Computed values

When the point defect Cl_O in hafnium titanate [No. 2] (Wyckoff 2i, x = 0.22, y = 0.08, z = 0.88, growth conditions giving the defect its lowest formation energy) is calculated with r2SCAN with HSE06 band edges, the defect formation energy of the +1 charge state for EF at the valence band edge is -1.91 eV and the defect formation energy of the 0 charge state for EF at the valence band edge is 2.08 eV.
When the point defect V_Mg in Mg₂ZnSe₂S [No. 36] (at the chemical potential limit most favorable to the defect) is calculated with r2SCAN with HSE06 band edges, the defect formation energy of the -2 charge state for EF at the valence band edge is 5.27 eV.